First-principles data

Crystal  Case  Theory  Remark  Result
Hf0.5Zr0.5O2 + 12.5 at.% In (cation basis), orthorhombic Pbca, antipolar, with 3.12% of O sites empty to balance the dopant charge  fully relaxed, single Hf14Zr14In4O62 SQS  DFT-LDA  not checked against measurements  shortest edge of the pseudocubic cell 5.006 Å; middle edge of the pseudocubic cell 5.025 Å; longest edge of the pseudocubic cell 5.189 Å
bare Cu(111) slab  N atom (in C6H6N; bonded to H and C, and to 2 Cu of the surface) of the adsorbed product of the step aniline → NHPh* + H* (aniline dissociates at a bond to H), coverage = 1.14/nm2  r2SCAN ΔSCF on r2SCAN+rVV10 geometries  its lab check passed, but had no case like this; the product may have lower forms  core-level N 1s binding energy (from the Fermi level, calibrated to one measured line) 397.85 eV
reaction Rh(acac)(cod)* → Rh(CH3C(O)CHC(CH2)O)(cod)* + H* on Rh(111) precovered with 3.8 NH per nm²  1.57 nm² cell, acac: acetylacetonate, cod: 1,5-cyclooctadiene  optB88-vdW//rev-vdW-DF2  the same calculation in rev-vdW-DF2 missed its lab check on clean surfaces' barriers; the barrier may be too high, as the path starts above the reactants' lowest state; any barrier to entering the layer is left out  energy of the transition state relative to the gas-phase reactant -1.18 eV
monoclinic zirconia  Ti-on-Zr substitution  HSE  less sure for a partly filled d or f shell; a charge may not be stable; the host's gap may be too narrow; this method missed its lab check  transition level above valence band (-1/-2) 5.15 eV; transition level below conduction band (-1/-2) 0.11 eV